Relaxed structures from a DFT study of an O vacancy near the interface of SiO2 on the polar faces of 4H-SiC

They can include metastable forms and reference structures, such as a clean host or a free molecule. Learned potentials proposed many of the starting structures, and made any amorphous part.

A reaction's end (C91H9O62Si120, charge +1), relaxed in HSE06:
282
Lattice="11.0972 0 0 -0.4268 11.089 0 -0.8096 0.6209 25.9901" pbc="T T T"
C 4.045 4.633 0.505
C 3.159 7.628 0.629
C 7.956 1.048 0.744
C 4.926 1.636 0.664
C 0.961 5.302 0.73
C 6.145 6.863 0.705
C 8.263 9.034 0.705
C 10.841 0.119 0.774
C 1.879 2.384 0.773
C 10.006 3.055 0.8
C 7.025 3.893 0.784
C 9.177 6.072 0.813
C 0.175 8.294 0.812
C 5.297 9.821 0.791
C 2.31 10.565 0.769
Si 3.618 2.9 1.246
Si 2.743 5.855 1.177
Si 5.726 5.13 1.296
Si 4.868 8.089 1.337
Si 7.027 10.33 1.283
Si 1.451 0.666 1.392
Si 6.591 2.18 1.362
Si 0.6 3.582 1.397
Si 8.73 4.324 1.399
Si -0.233 6.589 1.444
Si 7.845 7.324 1.352
Si 1.888 8.823 1.351
Si 9.973 9.504 1.383
Si 4.027 11.046 1.374
Si 9.625 1.369 1.511
C 2.749 5.848 3.129
C 6.593 2.157 3.246
C 3.619 2.904 3.171
C 5.724 5.116 3.198
C 7.873 7.325 3.236
C 4.875 8.078 3.221
C 1.904 8.811 3.238
C 7.032 10.318 3.199
C 1.467 0.673 3.27
C 9.601 1.394 3.344
C 0.618 3.614 3.273
C 8.733 4.363 3.27
C -0.223 6.578 3.296
C 9.997 9.527 3.264
C 4.033 11.042 3.251
Si 5.309 3.393 3.847
Si 2.341 4.132 3.826
Si 4.447 6.347 3.825
Si 6.59 8.577 3.837
Si 6.17 0.435 3.867
Si 3.184 1.185 3.862
Si 0.21 1.901 3.928
Si 8.298 2.639 3.896
Si 10.444 4.85 3.896
Si 7.436 5.601 3.855
Si 1.497 7.078 3.854
Si 9.58 7.81 3.89
Si 3.606 9.313 3.869
Si 0.617 10.031 3.884
Si 8.725 10.756 3.905
C 5.317 3.389 5.748
C 2.349 4.134 5.737
C 7.446 5.605 5.747
C 4.458 6.353 5.73
C 6.594 8.574 5.737
C 6.174 0.425 5.759
C 3.189 1.181 5.765
C 0.207 1.904 5.802
C 8.302 2.64 5.777
C 10.448 4.858 5.774
C 1.499 7.083 5.75
C 9.589 7.816 5.773
C 3.612 9.313 5.764
C 0.626 10.038 5.779
C 8.728 10.762 5.785
Si 1.488 0.676 6.406
Si 9.585 1.403 6.387
Si 6.59 2.146 6.379
Si 3.619 2.902 6.387
Si 0.646 3.637 6.38
Si 8.733 4.371 6.371
Si 5.734 5.121 6.358
Si 2.769 5.853 6.381
Si -0.21 6.588 6.368
Si 7.869 7.337 6.36
Si 4.89 8.077 6.37
Si 1.914 8.808 6.39
Si 10.016 9.54 6.4
Si 7.019 10.286 6.397
Si 4.042 11.035 6.392
C 5.736 5.125 8.244
C -0.201 6.596 8.245
C 7.872 7.347 8.238
C 1.493 0.681 8.3
C 9.589 1.401 8.262
C 6.591 2.139 8.264
C 3.625 2.897 8.289
C 0.656 3.639 8.26
C 8.742 4.37 8.251
C 2.771 5.854 8.28
C 4.897 8.079 8.269
C 1.919 8.812 8.285
C 10.023 9.549 8.287
C 7.024 10.292 8.292
C 4.046 11.034 8.293
Si 10.051 3.118 8.845
Si 7.003 3.872 8.831
Si 9.174 6.13 8.819
Si 7.886 0.93 8.915
Si 4.894 1.664 8.941
Si 1.923 2.414 8.924
Si 4.046 4.621 8.914
Si 1.064 5.359 8.903
Si 6.175 6.845 8.884
Si 3.2 7.579 8.912
Si 0.211 8.314 8.899
Si 8.308 9.06 8.902
Si 5.319 9.799 8.925
Si 2.347 10.537 8.922
Si -0.649 11.279 8.911
C 10.066 3.106 10.707
C 6.998 3.866 10.684
C 9.178 6.137 10.668
C 7.894 0.938 10.828
C 1.926 2.425 10.835
C 4.054 4.624 10.825
C 1.066 5.356 10.812
C 6.181 6.847 10.784
C 3.209 7.583 10.82
C 0.213 8.311 10.792
C 8.313 9.062 10.801
C 5.325 9.802 10.838
C 2.353 10.543 10.823
C -0.644 11.29 10.81
C 4.897 1.666 10.878
Si 8.748 4.371 11.082
Si 1.497 0.694 11.417
Si 9.605 1.439 11.449
Si 6.624 2.184 11.442
Si 0.617 3.636 11.444
Si 5.788 5.11 11.383
Si 2.777 5.858 11.44
Si -0.24 6.575 11.385
Si 7.899 7.314 11.379
Si 1.916 8.814 11.416
Si 10.034 9.556 11.393
Si 7.039 10.296 11.44
Si 3.618 2.918 11.497
Si 4.916 8.075 11.458
Si 4.049 11.019 11.5
C 8.759 4.358 12.808
C 1.511 0.699 13.293
C 5.836 5.103 13.271
C 2.796 5.875 13.344
C -0.263 6.544 13.287
C 7.921 7.285 13.275
C 1.904 8.814 13.295
C 10.045 9.57 13.267
C 7.045 10.294 13.337
C 9.602 1.462 13.435
C 6.645 2.206 13.374
C 0.577 3.639 13.396
C 4.936 8.07 13.404
C 3.603 2.943 13.477
C 4.062 11.008 13.47
Si 10.214 4.81 13.833
Si 7.66 5.455 13.785
Si 9.619 7.822 13.833
Si 8.382 2.901 13.859
Si 4.56 6.314 13.904
Si 1.439 7.087 13.884
Si 0.645 10.059 13.881
Si 8.757 10.777 13.932
Si 6.236 0.468 13.983
Si 3.192 1.178 13.984
Si 0.24 1.895 13.986
Si 5.374 3.44 13.954
Si 2.252 4.218 14.021
Si 6.681 8.535 13.951
Si 3.579 9.224 14.04
C 8.743 4.423 15.126
H 1.281 7.158 15.332
O 4.753 6.17 15.541
O 9.563 7.93 15.466
O 0.711 10.239 15.53
O 6.3 0.606 15.63
O 5.532 3.642 15.602
O 1.963 4.501 15.634
O 7 8.558 15.586
O 8.758 10.49 15.563
O 2.991 1.091 15.674
O 0.434 1.686 15.658
O 3.342 8.949 15.66
Si 8.504 8.975 16.114
Si 1.507 0.568 16.23
H 8.733 4.468 16.211
Si 5.147 4.934 16.503
H 4.154 1.447 16.838
H 10.092 1.756 16.912
Si 2.364 5.135 17.07
O 2.426 6.746 17.1
Si 3.067 8.238 17.103
Si 6.449 0.784 17.215
O 3.837 4.533 17.37
O 4.84 1.521 17.572
O 9.592 1.403 17.656
O 6.186 5.326 17.668
O 8.736 8.881 17.685
O 4.52 8.159 17.795
O 1.2 11.504 17.83
O 5.999 10.402 17.887
O 2.073 9.105 18.043
Si 8.255 2.006 18.299
O 1.464 4.572 18.291
O 8.393 3.633 18.423
O 8.834 6.348 18.61
Si 5.554 9.028 18.656
Si 8.371 7.883 18.897
Si 1.437 10.298 18.928
Si 4.474 2.23 19.11
O 6.767 8.048 19.051
O 2.928 2.569 19.206
Si 5.785 5.043 19.246
O 5.439 3.454 19.339
Si 8.552 4.948 19.394
Si 1.816 3.684 19.607
O 0.026 9.987 19.623
O 8.058 1.327 19.747
H 4.705 5.879 19.755
O 4.823 9.487 20.006
O 4.978 1.061 20.054
O 0.486 2.922 20.103
O 7.127 5.193 20.13
O 2.472 10.652 20.144
O 9.104 8.417 20.217
O 9.692 4.683 20.489
Si 4.025 10.727 20.629
O 2.385 4.586 20.843
Si 10.062 9.586 20.781
Si 8.614 1.053 21.24
Si -0.573 3.495 21.208
O 9.14 10.834 21.238
O 9.523 2.328 21.658
O 1.031 6.639 21.742
O -0.235 8.97 22.041
O 7.304 0.901 22.188
Si 1.601 5.177 22.152
O 4.456 10.759 22.174
O 0.335 4.157 22.391
Si 0.201 7.596 22.755
Si 5.589 11.52 23.071
O 9.974 6.767 23.215
O 2.479 5.396 23.49
O 5.214 1.561 23.859
O 1.171 7.892 24.017
O 8.818 4.46 24.124
O 4.14 3.696 24.246
O 9.745 2.041 24.322
O 5.02 6.009 24.297
O 3.934 8.221 24.276
O 6.673 8.231 24.3
O 2.348 10.121 24.336
O 8.682 10.397 24.345
O 6.126 10.609 24.269
O -0.018 11.259 24.347
O 2.619 1.589 24.383
Si 9.582 5.871 24.495
Si 3.648 5.159 24.606
Si 4.071 2.204 24.777
Si 5.3 7.518 24.829
Si 2.433 8.571 24.771
Si 7.299 9.668 24.841
Si 1.482 11.331 24.919
Si 9.615 11.64 24.903
Si 8.788 3.123 25.07
O -0.104 5.667 25.308
O 7.444 2.134 25.356
O 8.553 6.767 25.372
H 0.988 3.014 25.67
H 6.245 4.499 25.68
H -0.653 8.87 25.707
H 4.458 10.454 25.689
